Simulation summary

Q: What does HISS give for the (100) surface plane of Co5Ga2Mn (No. 139) (10.0 Å thin film)?
A: The calculated band gap is 0.0 eV.

Task: estimate the HSE06 result for C4Ta3W (No. 12).
Answer: calculated band gap 0.0 eV

Q: What does HSE12s give for the (100) surface plane of O5PbTi2 (No. 59) (7.4 Å thin film)?
A: The calculated band gap is 4.5 eV.

Q: What does HSE06 give for CoRuSi2Zr2 (No. 12)?
A: The calculated band gap is 0.0 eV.